Within r2SCAN, interstitial F in ZrAl4C4 in P-3m1 is found to have a binding energy of one added F atom of 1.31 eV, a volume that one added F atom takes up of 7.1 Å³ and a change of the cell's net moment with one F atom added of 0.00 μB.
An interstitial F atom ($\mathrm{F_{i}}$) in CdZnTe$_{2}$ in P-4m2, #115 was studied in r2SCAN+rVV10, where its binding energy of one added F atom equals 2.03 eV, its volume that one added F atom takes up equals 1.6 Å³ and its change of the cell's net moment with one F atom added equals 0.00 μB.
Within r2SCAN, an interstitial F atom ($\mathrm{F_{i}}$) in YHfN$_{2}$ in R-3m, #166 is found to have a binding energy of one added F atom of 1.85 eV, a volume that one added F atom takes up of 11.3 Å³ and a change of the cell's net moment with one F atom added of 0.00 μB.
Within r2SCAN, an interstitial F atom ($\mathrm{F_{i}}$) in Ni$_{2}$Pd in I4/mmm, #139 is found to have a binding energy of one added F atom of 0.35 eV, a volume that one added F atom takes up of 15.9 Å³ and a change of the cell's net moment with one F atom added of 1.67 μB.